Calculated properties

YIr$_{2}$Al$_{9}$ in #141 by DFT-r2SCAN -> DOS at the Fermi level 0.35 per eV per atom
InGaP$_{2}$S$_{8}$ in #16 by r²SCAN+rVV10 -> hole effective mass along the b axis 1.3 m₀, m$_{h}$* along c 1.7 m₀, hole effective mass along the a axis 2.2 m₀
La$_{2}$WC$_{2}$ in #136 by DFT-r2SCAN -> n(La 5d) per atom summed over filled states 2.2, n(La 4f) per atom summed over filled states 0.2, occupied La 4f band center relative to the Fermi level -1.89 eV, n(W 5d) per atom summed over filled states 4.6, n(C 2p) per atom summed over filled states 3.1, occupied C 2p band center relative to the Fermi level -3.32 eV
Zr$_{3}$IrAu$_{2}$Zn$_{3}$ in #189 by DFT-r2SCAN -> average volume per atom 17.6 Å³ per atom
C2H6AlBr3Te in Pbcm by DFT-HSE06 -> computed band gap 4.61 eV
AgGa3 in Pm-3m by DFT-r2SCAN -> L* value 94, a* coordinate in CIELAB color space -1, b* value -1, CIELAB chroma C* 2
C$_{8}$H$_{17}$N$_{3}$O$_{4}$S$_{2}$ in #4 by r²SCAN+rVV10 -> average volume per atom 9.0 Å³ per atom
LaFe$_{2}$As$_{2}$ in #139 by DFT-r2SCAN -> G 38.3 GPa, elastic modulus 100 GPa, Poisson coefficient 0.31, density ρ 7.03 g cm⁻³, bulk modulus 86.6 GPa, elastic anisotropy index Aᵁ 0.40
Cu$_{2}$Te$_{2}$O$_{5}$Cl$_{2}$ in #81 by DFT-r2SCAN -> stiffness coefficient c$_{16}$ 6.5 GPa
Li2BiNpSe4 in P2/m by DFT-r2SCAN -> magnetic moment per atom 0.50 μB per atom
NiPd$_{6}$Ga$_{2}$ in #69 by DFT-r2SCAN (remark: metallic, and in good metals electrons carry most of the heat) -> Pugh's ratio B/G 3.12, longitudinal wave speed c$_{L}$ 4.72 km s⁻¹, shear-wave speed c$_{s}$ 2.24 km s⁻¹, average sound velocity 2.52 km s⁻¹, Debye temperature (Θ$_{D}$) 309 K, minimum lattice thermal conductivity 0.87 W/m-K
Hf$_{4}$MnPd in #123 by DFT-r2SCAN -> ε$_{2}$^inter(3 eV) 15, ε$_{2}$^inter(5 eV) 9.4
Ti$_{2}$Pd$_{9}$Sb in #123 by DFT-r2SCAN -> d$_{NN}$(Ti–Pd) 2.72 angstrom, shortest Pd–Pd bond length 2.73 angstrom, d$_{NN}$(Pd–Sb) 2.78 angstrom
Y$_{2}$PtIn in #123 by DFT-r2SCAN -> average volume per atom 24.0 Å³ per atom
Zr3Ru5Si2 in P4/mbm by DFT-r2SCAN -> d$_{NN}$(Ru–Si) 2.34 angstrom, d$_{NN}$(Zr–Ru) 2.74 angstrom, d$_{NN}$(Zr–Si) 2.80 angstrom
NiPt$_{9}$In$_{2}$ in #123 by DFT-r2SCAN -> magnetic moment per atom 0.00 μB per atom